Heusler LiRhGa2 by r²SCAN → imaginary part of the interband dielectric function at 0.5 eV 37, imaginary part of the interband dielectric function at 0.75 eV 20, imaginary part of the interband dielectric function at 1 eV 8.8, imaginary part of the interband dielectric function at 1.25 eV 4.8, imaginary part of the interband dielectric function at 1.5 eV 3.8, imaginary part of the interband dielectric function at 2 eV 5.1
Ag4ZnGa3 in Immm by r²SCAN → imaginary part of the interband dielectric function at 0.5 eV 82, imaginary part of the interband dielectric function at 0.75 eV 68, imaginary part of the interband dielectric function at 1 eV 60, imaginary part of the interband dielectric function at 1.25 eV 40, imaginary part of the interband dielectric function at 1.5 eV 38, imaginary part of the interband dielectric function at 2 eV 19
monoclinic Mg8IrBi2 in C2/m, monoclinic by r²SCAN → imaginary part of the interband dielectric function at 3 eV 17, imaginary part of the interband dielectric function at 5 eV 4.9
Li2PtAu5 in I4/mmm by r²SCAN → imaginary part of the interband dielectric function at 0.5 eV 75, imaginary part of the interband dielectric function at 0.75 eV 44, imaginary part of the interband dielectric function at 1 eV 34, imaginary part of the interband dielectric function at 1.25 eV 37, imaginary part of the interband dielectric function at 1.5 eV 22, imaginary part of the interband dielectric function at 2 eV 14
monoclinic Pd2CuAu6 in C2/m, monoclinic by r²SCAN → imaginary part of the interband dielectric function at 0.5 eV 58, imaginary part of the interband dielectric function at 0.75 eV 31, imaginary part of the interband dielectric function at 1 eV 21, imaginary part of the interband dielectric function at 1.25 eV 20, imaginary part of the interband dielectric function at 1.5 eV 17, imaginary part of the interband dielectric function at 2 eV 13
rhombohedral YCmO4 in R-3m, rhombohedral by r²SCAN → imaginary part of the interband dielectric function at 3 eV 2.6, imaginary part of the interband dielectric function at 5 eV 1.9
PdRh2Se4 in C2/m by r²SCAN → imaginary part of the interband dielectric function at 3 eV 11, imaginary part of the interband dielectric function at 5 eV 6.0
rhombohedral Mg4Au2Sn in R-3m, rhombohedral by r²SCAN → imaginary part of the interband dielectric function at 0.5 eV 66, imaginary part of the interband dielectric function at 0.75 eV 78, imaginary part of the interband dielectric function at 1 eV 47, imaginary part of the interband dielectric function at 1.25 eV 44, imaginary part of the interband dielectric function at 1.5 eV 32, imaginary part of the interband dielectric function at 2 eV 27